Calculated properties

| Crystal | System | Theory | Remark | E_seg relative to a substitutional site in bulk Mo (negative if bound) [eV] |
|---|---|---|---|---|
| Mo(Mn) Σ3 (111)/[1-10] symmetric tilt grain boundary, bcc Mo host with Mn at the boundary | lowest-energy interstitial site, one solute atom per 0.69 nm² | r2SCAN meta-GGA | this method missed its lab check | -0.22 |